Calculated properties

PBEsol run on tetragonal BaTiO3, +2.4% biaxial strain in the (110) plane finished: average electron effective mass = 0.66 m_e; vs lab value: BaTiO3 (P4mm): electron mass = 6.5 m_e (n-type)
r2SCAN run on Ti2TaNbN4 (space group R3m, rhombohedral), +1.6% biaxial strain in the (0001) plane, other dimensions held finished: density of states N(E) averaged over approximately EF ± 0.2 eV = 0.438 states/eV per atom, ΔE vs. the undeformed cell = 10.13 meV per atom, mean biaxial stress (tension positive) = 10.07 GPa
PW91 run on Cu2GeSe3 (space group Cm, monoclinic) (remark: doubtful: it includes the strain energy of another functional's geometry) finished: configurational energy (Imm2 ordering taken as zero) = 49.49 meV per atom
MACE-MPA-0 (machine-learned potential) run on La2CuP2Se (space group P-6m2) finished: lowest Γ-point phonon frequency excluding acoustic modes (imaginary reported as negative) = 31.49 cm^-1
PBEsol run on InAlGa2S6 (space group Cm, monoclinic), +0.75% uniaxial strain along [010] finished: average electron effective mass = 0.17 m_e
PBE+D3(BJ) run on W2MoReSe8 (space group Pm), -1.2% uniaxial strain along [100] finished: cell length a = 5.843 angstrom, lattice constant b = 3.262 angstrom, c-axis lattice parameter = 12.74 angstrom, density ρ = 8.802 g/cm3, mean nearest-neighbor separation = 2.530 angstrom, min. Mo–1NN distance = 2.487 angstrom
PBE run on VNbS4, 2D sheet, -2% uniaxial strain along a shortest lattice vector finished: in-plane strain perpendicular to the loading direction = 0.657 %
PBE+D3(BJ) run on Sb2Te3, 2D sheet finished: lowest Γ-point phonon frequency excluding acoustic modes (imaginary reported as negative) = 48.28 cm^-1
PBEsol run on Au2In6Pb (space group P-3m1, trigonal) finished: density of states N(E) averaged over approximately EF ± 0.4 eV = 0.366 states/eV per atom
PBEsol run on alpha-Ge3N4, +3.6% uniaxial strain along [0001], other dimensions held finished: ΔE vs. the undeformed cell = 15.27 meV per atom, σ_uniaxial (tensile > 0) = 10.78 GPa
PBE run on MnFeNi2 (space group Pmmm, orthorhombic), +2% biaxial strain in the (100) plane, other dimensions held finished: density of states N(E) averaged over approximately EF ± 0.2 eV = 0.820 states/eV per atom, spin polarization P close to the Fermi level = -54.66 %, highest spin magnetic moment among all atomic sites = 3.429 μB, ΔE vs. the undeformed cell = 10.07 meV per atom, mean biaxial stress (tension positive) = 6.718 GPa
EAM (force field) run on TaFe2 (space group Fd-3m, cubic) (remark: without LO-TO splitting) finished: highest phonon wavenumber at q = 0 (without LO–TO splitting) = 446 cm^-1
PBEsol run on In2Cu (space group Fm-3m, cubic) (remark: without LO-TO splitting) finished: highest phonon wavenumber at q = 0 (without LO–TO splitting) = 159 cm^-1
PBE run on Ti9Co2P4 (space group P4/mbm, tetragonal) finished: highest spin magnetic moment among all atomic sites = 0.000 μB
PBE+D4 run on Ba4As3 (space group I-43d, cubic), -3% uniaxial strain along [001] finished: atomic volume = 35 Å^3/atom
PBEsol run on B19 AuCd finished: density of states N(E) averaged over approximately EF ± 0.2 eV = 0.302 states/eV per atom, avg. Fermi velocity vF = 11.54 10⁵ m/s
PBEsol run on RuFeBr6, sheet (remark: doubtful) finished: density of states N(E) averaged over approximately EF ± 0.2 eV = 1.223 states/eV per atom, spin polarization P close to the Fermi level = 22.17 %, highest spin magnetic moment among all atomic sites = 3.563 μB
PET-OMat-S (machine-learned potential) run on Mo4Se3Te5 (space group Pm) (remark: doubtful: it includes the strain energy of another functional's geometry) finished: ΔEf = -0.3 eV atom⁻¹
SevenNet-l3i5 (machine-learned potential) run on TiSiO4 (space group F-43m, cubic) finished: lowest Γ-point phonon frequency excluding acoustic modes (imaginary reported as negative) = 30.29 cm^-1
r2SCAN run on Ba2CoB6O12 (space group R-3) finished: highest spin magnetic moment among all atomic sites = 2.730 μB
GLLB-SC run on Ga3PAs2 (space group Cm), +2.4% uniaxial strain along [001], other dimensions held finished: average electron effective mass = 0.05 m_e
PBE run on antiperovskite Fe3GaN, spins ferromagnetic finished: ΔEf = -0.2 eV atom⁻¹
PBE run on SnSi3CGe3 (space group Cm, monoclinic), +3% biaxial strain in the (001) plane finished: ΔE vs. the undeformed cell = 17.60 meV per atom, mean biaxial stress (tension positive) = 4.426 GPa
PBEsol run on Cs2PbSnI6 (space group P4/m, tetragonal) finished: atomic volume = 46 Å^3/atom